Calculated properties

Compound, Symmetry, Case, Method, Average volume per atom [Å³/atom]
VRuNi₂ intermetallic, "P4/mmm, tetragonal", -, r2SCAN, 11.7
CsH2P, Cm, -, PBEsol, 20.8
Ti₂Nb₂N₃ (titanium niobium nitride), "C2/m, monoclinic", -, SOGGA, 11.0
NaICl₂, "C2/c, monoclinic", (001) plane strained biaxially by +1%, MACE-MPA-0 (machine-learned potential), 34.0